r2SCAN+rVV10 predicts that Y2Ga3Ge (space group Pmm2, no. 25) has a formation energy of -0.78 eV per atom. r2SCAN+U predicts that Ge2MoO6 (space group C2/c, no. 15) has a volume of 13.2 Å³ per atom. r2SCAN+rVV10 gives KGe3AsP2 (space group Pnma, no. 62) a theoretical band gap of 1.20 eV. DFT (r2SCAN) predicts that Sc15RhC8 (space group P3m1) has a formation energy of -0.51 eV per atom. DFT (r2SCAN) predicts that Sc5ZrN6 (space group C2/m) has a bulk modulus of 222 GPa. r2SCAN+rVV10 predicts that Tl2SiS3 (space group P-1, no. 2) has a depth of the self-trapped hole's level of 0.73 eV and a hole self-trapping energy of 0.056 eV. the study of doping limits (r2SCAN+rVV10, against HSE06's band edges) predicts that In2SnTe (space group I-42d, no. 122) has a p-type doping limit above the valence-band top of 0.08 eV and a n-type doping limit below the conduction-band bottom of -0.421 eV. DFT (r2SCAN) predicts that Tb2FeCo3 (space group R-3m) has a root-mean-square Fermi velocity of 3.63 10⁵ m/s, a plasma frequency along a of 3.31 eV, a plasma frequency along b of 3.31 eV and a plasma frequency along c of 3.37 eV. r2SCAN+U gives the VO(121) surface (space group Pmmn, no. 59) a surface energy of 1.98 J/m². r2SCAN+rVV10 predicts that a neutral Se vacancy in HfAsSe (space group Immm, no. 71) (Se-rich) has a formation energy of 3.16 eV. DFT (r2SCAN) gives the (131) surface of Ti2ZnGa3 (space group Cmmm) an adsorption energy of F by r2SCAN of -1.909 eV. DFT (r2SCAN) gives NdCuSb2 (space group P4/nmm, no. 129) (remark: 4f moments left out) a magnetic moment of 0.00 μB per atom. DFT (r2SCAN) predicts that BiInTe (space group Pnma, no. 62) has a theoretical band gap of 0.92 eV. hybrid DFT (HSE06) predicts that Ag2HgGeSe4 (space group I-42m, no. 121) has a theoretical band gap of 0.49 eV. r2SCAN+rVV10 predicts that the ZrCoP(210) surface (space group Pnma, no. 62) (no spin) has a surface energy of 2.23 J/m². r2SCAN+rVV10 predicts that monoclinic BiMnO3 (space group C2/c, no. 15) has a volume of 12.0 Å³ per atom. hybrid DFT (HSE06) predicts that ZnBe2Se3 (space group Cc) has a theoretical least direct gap of 3.83 eV. r2SCAN+D4 predicts that Hf4Bi3Te (space group Pmmn, no. 59) has a volume of 26.4 Å³ per atom. derived from a search for surface states (r2SCAN) gives beta-Si3N4 (space group P6_3/m, no. 176) a share of the crystal's semilocal gap that the face keeps of 47 %. DFT (r2SCAN) predicts that La2SiO4(CN2) (space group P2_1/c, no. 14) has an electronic permittivity by r2SCAN of 3.87. DFT (r2SCAN) predicts that CuMg7(O2)8 (space group P-1, no. 2) has a bulk modulus of 144 GPa. an optimally tuned hybrid (PBE-based) predicts that Ag9Ge2O8(NO3) (space group P1) has a tuned share of exact exchange at short range of 39.2 % and a spread of the Wannier function that it's tuned on of 0.77 Å². DFT (r2SCAN) gives τ-MnAl (space group P4/mmm) a root-mean-square Fermi velocity of 5.04 10⁵ m/s, a plasma frequency along a of 3.30 eV, a plasma frequency along b of 3.30 eV and a plasma frequency along c of 5.44 eV. r2SCAN+rVV10 gives the (101) surface of BiIn3Te4 (space group I4/mmm) a work function of 4.39 eV.